First-principles data

Compound  Symmetry  System  Functional  Result
S5Sn2Te3W2  P3m1  under biaxial strain of -1% in the (0001) plane  r2SCAN+D3(BJ)  lattice parameter along the a axis 3.339 Å; c 27.86 Å; density 7.088 g/cc; average nearest-neighbor distance ⟨d_NN⟩ 2.690 Å; distance from tellurium to the closest atom in its first coordination shell 2.707 Å; d_max from Te to its first coordination shell 3.806 Å
TaMo intermetallic  Cmmm  -  DFT (LDA)  density of states within about 0.2 eV of the Fermi energy 0.626 states/eV per atom; average v_F 7.393 10⁵ m/s